First-principles data

* cubic Ba2VH6 in Fm-3m: DFT (r2SCAN) density-of-states mass of conduction electrons 1.6 mₑ, N_C (300 K) 5.1e+19 cm⁻³, ΔE to next CB (same spin) 0.00 eV, effective mass of a hole (m*_h) 10 mₑ, hole density-of-states effective mass 12 mₑ, effective valence band density of states (300 K) 1.1e+21 cm⁻³
* orthorhombic Sc4ZrSb5 in Immm: r²SCAN+rVV10 density of states at the Fermi level with spin-orbit coupling 0.26 per eV per atom
* hexagonal ZrFe5 in P6/mmm: DFT (r2SCAN) avg. Bader vol. (Zr) 14.7 Å³, avg. Bader vol. (Fe) 13.7 Å³
* NH4HCO2 in Pc: r²SCAN+rVV10 avg. Bader vol. (C) 6.5 Å³, avg. Bader vol. (H) 3.4 Å³, avg. Bader vol. (O) 17.0 Å³, avg. Bader vol. (N) 15.6 Å³
* Zn12Sn in I4/mmm: DFT (r2SCAN) E_form 0.08 eV atom⁻¹
* SrCu2GeP in I4mm: DFT (r2SCAN) intensity reflection coefficient at 450 nm 41 %, intensity reflection coefficient at 550 nm 39 %, intensity reflection coefficient at 633 nm 41 %, intensity reflection coefficient at 650 nm 42 %
* monoclinic CsCeSnSe3 in P2_1/m: r²SCAN+rVV10 shifted to the HSE06 gap calculated absorption threshold measured from the band-gap energy 0.09 eV, threshold energy for direct absorption of 10 per micrometer 3.08 eV, direct absorption coefficient at 589 nm 1.3 per μm, photovoltaic efficiency limit of a 0.5 μm film from direct optical transitions 20.6 %
* SrRhSi2 in R-3m: DFT (r2SCAN) unscreened plasma energy of the conduction electrons 4.65 eV, unscreened plasma energy (minimum over polarisation directions) 2.67 eV, lowest plasmon energy 15.07 eV, quasi-static Q_LSPR (−ε_1/ε_2) at 633 nm 0.20, solar-weighted absorptance of an optically thick sample 47 %, T_vis of a 10 nm film 51 %